Calculated properties

Compound & Space group & Theory & V/N [Å3/atom] \\
\hline
AlB2Co5Ta2 & #127 & r2SCAN meta-GGA & 11 \\
CuKPu2Te4 & #63 & r2SCAN+rVV10 & 32 \\
B36CCa3Si9 & #160 & r2SCAN meta-GGA & 10 \\
As3AtCd2 & #15 & r2SCAN+rVV10 & 27 \\